Computed values

[Mo(C<sub>4</sub>H<sub>4</sub>O<sub>6</sub>)(H<sub>2</sub>O)<sub>3</sub>]⁺ in aqueous solution, octahedral, quartet, ligand bound by 1 alcohol OH and 2 carboxyl O, protonated at alcohol O and coordinated alcohol O; ligand, in any protonation state: L-tartrate | B3LYP-D4/C-PCM with 12 explicit outer waters | d<sub>av</sub>(Mo–O_carboxyl) 2.085 Å | average bond distance between Mo and the ligand's alcohol OH group 2.132 Å | ⟨r(Mo–OH2)⟩ 2.145 Å | no. of H-bonds donated to outer H₂O 5 | no. of H-bonds accepted from outer H₂O 4
bond scission in Al(CH<sub>3</sub>)<sub>2</sub>Cl* to give Al(CH<sub>3</sub>)Cl* and CH<sub>3</sub>* on Al-terminated Al<sub>3</sub>Ti(110) with a pre-existing Br adlayer of 8.6 atoms per nm², A = 1.4 nm² | r2SCAN+rVV10//rev-vdW-DF2 (remark: the same calculation in rev-vdW-DF2 missed its lab check on clean surfaces' barriers; the surface itself rearranges; the layer rearranges into a lower form than its reference; the layer has a lower arrangement that the search missed; counts from the reactant's rearranged layer; the top may be too high, as its layer is in a higher form than the reactant's; may include a further rebuilding of the surface; a lower path, on which other bonds change too, may exist; only an estimate, as no saddle converged) | energy barrier for the surface reaction from the adsorbed initial state 4.20 eV
hexagonal MoP [P-6m2], Nb at an interstitial site | RPBE on r2SCAN geometries (remark: not checked against measurements; it pushes an atom of Mo off its site) | solution energy of Nb relative to bulk Nb 6.30 eV
initially bare (110) surface of rutile SnO<sub>2</sub> after exchanging 0.8 oxygen atoms per square nanometer for 2 fluorine atoms apiece, reaction O(surface) + 2 HF(g) → 2 F(surface) + H2O(g), cell area 1.29 nm² | RPBE//r2SCAN+rVV10 (remark: not checked against measurements; sensitive to the slab's thickness) | avg. reaction energy, zero to current coverage -1.51 eV
monoclinic BiSbTe<sub>3</sub> [P2/m], substitutional Rh impurity at the Bi site, ordered compound, μ<sub>i</sub> set to the pure elements | hybrid DFT (HSE06) (remark: an unsure finite-size correction; a hybrid suits this metal reservoir poorly; not checked against measurements) | formation energy ΔE<sub>f</sub> with the Fermi level at the center of the bandgap -0.35 eV | lowest-formation-energy charge state at midgap 0.00 e | E<sub>f</sub>(q = 0, E<sub>F</sub> = E<sub>VBM</sub>) -0.35 eV
reaction AlH(CH<sub>3</sub>)<sub>2</sub>* → AlH(CH<sub>3</sub>)* + CH<sub>3</sub>* on Al/Ir-terminated IrAl(110) precovered with 2.9 CH<sub>2</sub>CHCH<sub>2</sub> per nm², A = 1.02 nm² | harmonic transition-state theory on r2SCAN+rVV10//rev-vdW-DF2 (remark: the same calculation in rev-vdW-DF2 missed its lab check on clean surfaces' barriers; the barrier may be far too high, as the path may not begin at the reactant's lowest pose) | base-10 logarithm of the forward reaction rate constant in s⁻¹ at 200 °C -1.6 | base-10 logarithm of the forward reaction rate constant in s⁻¹ at 300 °C 0.9 | base-10 logarithm of the forward reaction rate constant in s⁻¹ at 400 °C 2.7 | log10 of the reactive sticking coefficient at 300 °C, neglecting site blocking by the layer 0.0
W-substituted 2H-MoS<sub>2</sub> (P63/mmc, 4.17% of Mo replaced, N_W = 7.7×10²⁰ cm⁻³), layered bulk, neutral dopants in a periodic supercell, undoped r2SCAN+rVV10 lattice parameters, without SOC | r2SCAN on r2SCAN+rVV10 geometries (remark: not checked against measurements) | energy of the K conduction-band valley above the conduction-band minimum (undoped host) 0.064 eV | variation with doping of E<sub>c</sub>,K − E<sub>CBM</sub> 0.008 eV
interstitial H near the Si(001)/Si<sub>2</sub>N<sub>2</sub>O interface, 1.0 Å into Si from interface 1, 1 Si bonds at q = +1, 1 Si bonds at q = -1 | HISS (remark: one site in one model; shallow levels aren't counted; includes a wider rearrangement of the stack) | stable defect charge state q from VBM to CBM of Si 1 e
H-terminated Si(111) (apart from the reaction site), band of the symmetric Si-H stretch of SiH3 bonded to Si (one mode per cell) at the reacting site after the step Si2H6(g) → Si2H5* + H* (at two neighbouring top atoms (bare Si and bare Si)), simulation cell of 1.2 nm² | DFT (PBEsol) (remark: the product may have lower forms) | band position (harmonic approximation) 2134 1/cm
monoclinic HfO2 [P21/c], Al on Hf's site next to Ta on Hf's site, charge -1, spin 1/2, about C1 symmetry, nucleus: Hf with 7 O at 2.04 to 2.27 Å, 3.45 Å from the atom with the most spin | PBEsol on HSE06 geometries (remark: hardly checked against measurements for such a metal; the isotropic part lacks core polarization) | A<sub>iso</sub>(¹⁷⁷Hf) 10.6 MHz | ¹⁷⁷Hf dipolar HFC A<sub>dip</sub> (A∥ = A<sub>iso</sub> + 2A_dip) 0.49 MHz
α-cristobalite SiO2(101) with 2.4 OSiMe3 and 2.4 OH per nm², band of the umbrella of CH3 bonded to Si (3 modes per cell) at the reacting site before the step O-H* + HfCl4 → O-HfCl3* + HCl, 1.6 nm² cell | r2SCAN+rVV10 (remark: such values missed their lab check in r2SCAN+rVV10; one of several forms of this termination) | intensity-weighted ⟨ν̃_harm⟩ 1268 1/cm | harmonic frequency with H replaced by D 1007 1/cm
β-Ga<sub>2</sub>O<sub>3</sub> [C2/m], complex of a substitutional Sn impurity at the Ga site and the O vacancy, on an Ga site with 6 O neighbours (mean 2.00 Å) and an O site with 4 Ga neighbours (mean 2.01 Å), total moment 1 μB at q = +2 and 0 μB at q = +1, metastable geometry at q = +2 and +1 | hybrid DFT (HSE06) (remark: one charge is never the lowest (negative U); the pair isn't bound at some charges; the host also self-traps holes; such energies were too low in their lab check) | vertical PL energy, valence band hole captured by the defect at q = +1 1.18 eV | vertical photoionization energy for hole emission from charge state +2 3.65 eV